Formula  Symmetry  System  experiment  Method  Remark  Result
LiSb  P4/mmm  -  -  r2SCAN meta-GGA  -  lattice constant a 3.162 Å; cell parameter along the c axis 4.323 Å
Si3C  P3m1  neutral Si vacancy (site 1 of 9), 36-atom cell  -  GGA-PBEsol  -  electronic density of states near the Fermi level (within about 0.4 eV) 0.248 states/eV per atom
hexagonal Au5 K1  P6/mmm, no. 191  substitutional rubidium on the potassium site, sublattice concentration 1/6  -  GGA-PBE  -  substitution energy 0.21 eV
(110)-oriented zircon-type YAsO₄ surface  -  10.0 Å thick film  -  MS2  -  IP 7.77 eV
ordered SnS₁.₇₅Te₀.₂₅  P3m1  -  -  rev-vdW-DF2  -  electronic density of states near the Fermi level (within about 0.4 eV) 0.147 states/eV per atom
ordered Sb₂S₁.₅Te₁.₅  P1  -  -  GGA-PBEsol  -  lattice constant a 4.079 Å; cell length b 6.973 Å; cell parameter along the c axis 10.13 Å
CuPt-ordered In₀.₅Ga₀.₅As  R3m  -  -  DFT-LDA  -  ΔHf -0.24 eV atom⁻¹
C40 NbSi2  P6222  -  -  DFT-LDA  -  electronic density of states near the Fermi level (within about 0.2 eV) 0.356 states/eV per atom
(010)-oriented IrPt surface  Pmmn  7.7 Å thick film  -  GGA-PBEsol  -  specific surface energy 2.77 J m⁻²
(001)-oriented anatase-type ZrO₂ surface  I4₁/amd  10.8 Å thick film  ZrO2 (monoclinic, P21/c): mean surface energy = 3.4 J/m² (surface enthalpy, anhydrous surface, averaged over facets, calorimetry on nanoparticles)  PW91  doubtful: it includes the strain energy of another functional's geometry  specific surface energy 1.09 J m⁻²
SnBeS2  Cm  sheet, 4 layers  -  PET-OMAD-S+D3(BJ) (machine-learned potential)  -  cleavage energy 0.71 J m⁻²
WMoS₂Se₂  Cm  two-dimensional crystal, 1 monolayer  -  PBE+D3(BJ)  -  cleavage energy 0.55 J m⁻²
InGa₃Al₂P₆  P3m1  -  -  PET-OMat-S (machine-learned potential)  -  K0 74 GPa
(100)-oriented Ru₂CoCuAl₂ surface  Cmmm  6.2 Å thick film  -  GGA-PBE  -  net magnetic moment μ 0.34 μB/atom
CuAu-ordered Ga₀.₅Al₀.₅N  -  point defect S_N, sublattice concentration 1/16  -  MACE-MPA-0 (machine-learned potential)  -  substitution energy 1.53 eV
(100)-oriented MoPtNi surface  Imm2  4.0 Å thick film  -  r2SCAN meta-GGA  -  electronic density of states near the Fermi level (within about 0.2 eV) 1.106 states/eV per atom
BAs  P3m1  two-dimensional crystal, 2 layers thick  -  rev-vdW-DF2  doubtful  EA 4.39 eV
(110)-oriented Ge surface  -  H-terminated 4.0 Å slab  -  PBE+D3(BJ)  -  EA 3.13 eV
zinc-blende BP  F-43m  (110) surface, 11.2 Å film  -  SevenNet-l3i5 (machine-learned potential)  -  specific surface energy 1.56 J m⁻²
(101̄0)-oriented MnBi surface  P6₃/mmc  11.0 Å thick film  -  PET-OMat-S (machine-learned potential)  -  specific surface energy 0.64 J m⁻²
Ta₃Se₄S₂  -  two-dimensional crystal  -  r2SCAN meta-GGA  -  electronic density of states near the Fermi level (within about 0.4 eV) 0.433 states/eV per atom
(112̄0)-oriented ordered InP₀.₅As₀.₅ surface  R3m  4.2 Å thick film  -  r2SCAN+D4  -  IP 5.44 eV
InB3N4  P-43m  -  -  GGA-PBE  -  average electron effective mass 0.91 m0
ordered CdS₀.₅Se₀.₅  P4/nmm  -  -  DFT-LDA  -  electronic density of states near the Fermi level (within about 0.4 eV) 0.251 states/eV per atom
NbAsP  C2/m  (100) surface, 11.9 Å film  -  GGA-PBEsol  -  electronic density of states near the Fermi level (within about 0.2 eV) 0.332 states/eV per atom
LiAgTe  F-43m  (110) surface, 11.5 Å film  -  GGA-PBE  -  EA 3.14 eV
(112̄0)-oriented PbCdTe₂ surface  R3̄m  4.4 Å thick film  -  DFT-LDA  -  specific surface energy 0.28 J m⁻²
InAs  -  (110) film, about 9 Å thick  -  GGA-PBEsol  -  EA 4.09 eV
TaWN2  P3m1  (11-20) surface, 7.5 Å film  -  DFT-LDA  -  specific surface energy 1.68 J m⁻²
ScInSi₂O₇  C2  -  -  r2SCAN meta-GGA  -  mh* (harmonic average over directions) 2.436 m0
HfWO4  -  (010) film, about 10 Å thick ({110} on the underlying tetragonal axes)  -  GGA-PBE  -  vacuum work function 3.36 eV
In₂GaAl₃N₆  Cm  neutral point defect V_In (site 2 of 2), 36-atom host supercell, chemical potentials taken from the elemental phases  -  MACE-MPA-0+D3(BJ) (machine-learned potential)  -  E_form 5.49 eV